Simulation summary

HSE gives a germanium vacancy near the interface of SiO2 with the (001) surface of relaxed Si0.25Ge0.75 (3.3 Å into Si0.25Ge0.75 from interface 2, local environment 3 Ge + 1 Si) (remark: one site in one model; a metastable level; the defect moves or rebonds away from this site; its rebonding leaves an atom further out short of a bond; not converged with the cell's size; this method missed its lab check) a -3/-4 CTL relative to the Si0.25Ge0.75 VBM of 0.49 eV, a depth of the (-3/-4) level below the Si0.25Ge0.75 conduction band minimum of 0.35 eV, a defect level (-3/-4) above EV of a-SiO2 of 4.86 eV and an E_CBM(a-SiO2) − ε(-3/-4) of 2.61 eV.